Simulation summary

Q: What does rev-vdW-DF2//r²SCAN+rVV10 give for the reaction Mo(CO)6 → MoC6O6* (in which its C bonds to the surface's O) on aminated monoclinic HfO2(001), with 3.8 bridging NH2 and 3.8 bridging OH per nm² (1.06 nm² cell) (remark: r2SCAN+rVV10 missed its lab check on barriers; the slab has a lower form)?
A: The surface reaction barrier starting from the adsorbed state is 0.61 eV and the ΔE‡ relative to the separated reactants is 0.19 eV.